At the HSE06 level, Sc2C3N6 (R-3c, No. 167) shows a lattice constant a of 5.993 Å, a lattice constant c of 28.88 Å, a density of 2.329 g/cm³, a mean distance to the nearest neighbour of 1.394 Å, a shortest distance from N to its first shell of neighbours of 1.219 Å and a longest distance from N to its first shell of neighbours of 1.219 Å. At the LDA level, Zr2SbP (P63/mmc, No. 194) shows a density of states within about 0.2 eV of the Fermi level of 0.260 states/eV per atom. According to SCAN, InAl3BAs5 (R3m) (+0.75% shear strain between [11-20] and [1-100]) has a calculated band gap of 0.00 eV. At the HSE06 level, SnSc3O2 (P63/mmc, No. 194) shows a density of states within about 0.4 eV of the Fermi level of 0.362 states/eV per atom. At the PET-OMat-S (machine-learned potential) level, AgTiSi2 (P4/nmm, No. 129) shows a shear modulus (Hill average) of 60.52 GPa, a Young's modulus (Hill average) of 155.1 GPa, an elastic constant C11 of 186.8 GPa, an elastic constant C12 of 132.3 GPa, an elastic constant C13 of 69.84 GPa and an elastic constant C33 of 167.0 GPa. According to HSE06, Cs3VO4 (Imm2) (on the lattice of Cs3TaO4) (remark: doubtful) has a hole mass (harmonic mean over directions) of 4.584 m_e. At the LAK level, Ge2SnS3 (P-3m1, No. 164) shows a calculated band gap of 0.27 eV. According to r2SCAN, Rh5Ge (C2/m) (remark: doubtful: it includes the strain energy of another functional's geometry) has a formation energy of -0.14 eV per atom.